Computed values

compound & symmetry & case & theory & result \\
\hline
Rh$_3$Te$_4$ & C2/m & - & LDA & volume 21.4 Å³/atom \\
RaPtCl6 & R-3m & - & MN12-SX & calculated smallest direct gap 3.300 eV; median energy of the optical transitions 9.425 eV \\
coesite (SiO$_2$) & - & (010) biaxial strain, ε = +0.8% & PBEsol & hole mass (harmonic mean over directions) 3.781 m_e; energy relative to the unstrained cell 0.820 meV/atom; mean in-plane stress, positive in tension 1.781 GPa \\
Zr$_2$MnZn & P4/mmm & at a pressure of 2.5 GPa & r2SCAN+rVV10 & density of states within about 0.2 eV of the Fermi level 0.739 states/eV per atom; mean Fermi velocity 3.415 10⁵ m/s \\
TiNb$_4$N$_5$ & C2/m & - & r2SCAN & density of states within about 0.2 eV of the Fermi level 0.408 states/eV per atom \\
Ag$_3$Mn$_3$VS$_8$ & R$\bar{3}$m & (0001) biaxial strain, ε = +0.75% & HISS & density of states within about 0.4 eV of the Fermi level 0.126 states/eV per atom; spin polarisation near the Fermi level 99.88 %; largest spin moment on one atom 4.261 μB; energy relative to the unstrained cell 0.625 meV/atom; mean in-plane stress, positive in tension 0.682 GPa \\
Ni$_5$PbGe & P4/mmm & - & PBEsol & lowest optical phonon at the zone centre (negative if imaginary) 92.00 cm⁻¹ \\
Ba2Bi2O7 & C2/m & -2.4% biaxial strain in the (010) plane & r2SCAN & electron effective mass 0.62 m_e \\